Ca3Ga2Al9 in Immm
functional: r2SCAN meta-GGA
mean Bader atomic volume of calcium: 14.1 Å³
mean Bader atomic volume of gallium: 24.6 Å³
mean Bader atomic volume of aluminum: 21.2 Å³

ZrFe in Pm-3m
functional: r2SCAN meta-GGA
mean Bader atomic volume of zirconium: 14.4 Å³
mean Bader atomic volume of iron: 17.9 Å³